When PtTiS2Se2 (P-3m1, trigonal) (at the lattice parameters of SnPtS2Se2) is calculated with LAK (remark: doubtful: so small a gap may close between the k-points), the calculated bandgap energy is 0.1 eV.

When PtCo7Ge7Si (Cm) (-1% biaxial strain in the (010) plane) is calculated with RPBE, the calculated bandgap energy is 0.0 eV.

We ran DFT (r2SCAN) on SiC2 (P-3m1, trigonal) (ε_biax = +1% in the (0001) plane) and found that its calculated bandgap energy is 0.7 eV.

We ran DFT (PBE) on half-Heusler PtTiGe (F-43m, cubic) (under uniaxial strain of +2.4% in the [001] direction) and found that its calculated bandgap energy is 0.8 eV.

We ran r²SCANh on hexagonal-diamond Ge (P63/mmc, hexagonal) and found that its calculated bandgap energy is 0.5 eV.

When Cd4SSe2Te (P3m1) (P3m1 order with 20% unlike pairs) is calculated with PW91, the calculated bandgap energy is 0.2 eV.

When zinc-blende SiGe (F-43m) (+0.8% biaxial strain in the (001) plane) is calculated with DFT (PBE), the calculated bandgap energy is 0.4 eV. When Si0.5Ge0.5 (alloy, amorphous) is measured, the optical gap is 1.45 eV (film, hydrogenated a-Si,Ge:H, about 50 at.% Ge, glow discharge, Tauc plot).

When SnZnN2 (R3m, rhombohedral) (ε_biax = +2.25% in the (11-20) plane) is calculated with WC, the calculated bandgap energy is 0.0 eV.

We ran hybrid DFT (HSE06) on SnSi3S8 (C2) (+5.4% shear strain between [010] and [001]) and found that its calculated bandgap energy is 3.3 eV.

We ran HSE06@PBE on Zn8Se2Te3S3 (Pm, monoclinic) and found that its calculated bandgap energy is 1.7 eV.

We ran GW (G0W0 from PBE) on HfTlCsF6 (P3m1, trigonal) and found that its calculated bandgap energy is 8.8 eV.

When beta-GaSe (P63/mmc) (+2% biaxial strain in the (0001) plane, other dimensions held) is calculated with HSE06@PBE, the calculated bandgap energy is 1.2 eV. When unstrained GaSe (hexagonal, P63/mmc) is measured, the band gap is 2.04 eV.